Computed values

| compound | symmetry | case | method | remark | result | experiment |
|---|---|---|---|---|---|---|
| C₁₀H₆As₄O₄ | Fmmm | -1.2% (001) biaxial strain | rVV10 | - | average DOS within approximately ±0.4 eV of the Fermi level 0.070 states/eV per atom; ΔE vs. the undeformed cell 0.161 meV atom⁻¹; average in-plane stress (tensile positive) -0.153 GPa | - |
| AuCu₃InDy | R3m | - | MACE-MPA-0 (machine-learned potential) | - | volume 17.0 Å³/atom | - |
| Sb₈Se₉ | R-3m | - | rev-vdW-DF2 | - | volume 27.5 Å³/atom | - |
| FeMnTi₂ | Fm-3m | - | DFT (r2SCAN) | doubtful | net magnetization 0.17 μB/atom | - |
| HgZn₂Co₃Zr₃ | Amm2 | -4.5% (001) biaxial strain, out-of-plane dimension fixed | DFT (r2SCAN) | doubtful | ΔE vs. the undeformed cell 65.11 meV atom⁻¹; average in-plane stress (tensile positive) -15.96 GPa | - |
| BiCoTi | F-43m | in the TiCoSb lattice | SCAN | - | largest local spin magnetic moment μ_spin 0.000 μB | - |
| Ir₂TiSc | P4/mmm | in the ScTiNi₂ lattice | DFT (PBEsol) | - | calculated E_gap 0.00 eV | - |
| Co₆MoTa | P-6m2 | - | DFT (PBEsol) | - | ΔHf -0.19 eV per atom | - |
| Co₆Hf₂B | Fm-3m | +0.75% (001) biaxial strain | PBEsol+DMFT | - | largest lasting magnetic moment of any d shell in the paramagnetic regime 0.261 μB; max. instantaneous d moment 1.421 μB; quasiparticle mass enhancement factor m*/mb 1.541 | - |
| scheelite-type SmAsO₄ | - | - | HSE12 | - | volume 12.2 Å³/atom | - |
| CdGe₂Br₆ | C2/m | - | rev-vdW-DF2 | - | strong-absorption edge at α = 10 × 10⁴ cm⁻¹ 3.135 eV; reflectance R at λ = 589 nm 21.66 %; optical constant n at 589 nm 2.741; imaginary part of the refractive index at 589 nm 0.000; optical constant n at 193 nm 0.849; imaginary part of the refractive index at 193 nm 1.290 | - |
| ZrCu₂BeS₄ | Fmm2 | - | hybrid DFT (HSE06) | - | a-axis lattice constant 7.582 Å; lattice parameter b 7.580 Å; unit-cell edge length c 10.34 Å; density 3.975 g cm⁻³; ⟨dNN⟩ 2.209 Å | - |
| ScCuBe₂Te₄ | I-42m | in the Be₂CuGaTe₄ lattice | hybrid DFT (HSE06) | - | ⟨dNN⟩ 2.483 Å; mean distance d_avg of the 4 nearest atoms from the Sc site 2.728 Å | - |
| PtTaF6 | Fm-3m | - | r²SCAN+rVV10 | - | volume 19.9 Å³/atom | - |
| HgPb₂Sn₂Te₅ | Cm | - | PET-OMat-S (machine-learned potential) | - | wavenumber of the lowest-lying optical phonon at the Brillouin zone centre (negative if imaginary) 19.30 1/cm | - |
| super-tetragonal FeBiO₃ | - | -1.2% axial strain in the [110] direction | r²SCAN+rVV10 | - | a-axis lattice constant 3.693 Å; unit-cell edge length c 4.728 Å; density 8.056 g cm⁻³; ⟨dNN⟩ 1.982 Å; minimum distance from Fe to its nearest neighbors 1.836 Å; longest center-to-vertex distance in the Fe coordination polyhedron 1.966 Å | unstrained FeBiO3 (R3c): density = 8.37 g/cm³ |
| TaC | Cmcm | - | TM | - | ΔHf -0.32 eV per atom | TaC (Fm-3m): formation enthalpy = -144 kJ/mol |
| Al₆CuNi₃Pt₂ | Amm2 | - | PET-OMat-S (machine-learned potential) | - | K0 156 GPa | - |
| Sn₂Cu₅Au | Pmm2 | - | hybrid DFT (HSE06) | - | calculated E_gap 0.00 eV | - |
| K2Au | P6/mmm | - | WC | - | average DOS within approximately ±0.2 eV of the Fermi level 0.360 states/eV per atom; mean magnitude of the group velocity on the Fermi surface 6.654 10⁵ m/s | - |
| CrK₃O₈ | I-42m | - | hybrid DFT (HSE06) | - | calculated E_gap 3.93 eV | - |
| MnRb₂Br₄ | Fmmm | - | B1WC | - | net magnetization 0.00 μB/atom | - |
| AuSrO₂ | C2/m | -0.5% axial strain in the [010] direction | hybrid DFT (HSE06) | doubtful: the k-points may have missed a band edge, or a crossing of bands | calculated E_gap 3.06 eV | - |
| BeSe | P63/mmc | at 6 GPa | DFT (r2SCAN) | - | volume 14.0 Å³/atom | - |